With DFT-HSE06, we obtain for Pd4Ni2Si7Ge (space group Cm) (remark: doubtful: it includes the strain energy of another functional's geometry) a Pd₂NiGe₄–Pd₂NiSi₄ mixing energy (R-3m endmembers as reference) of -0.754 meV per atom.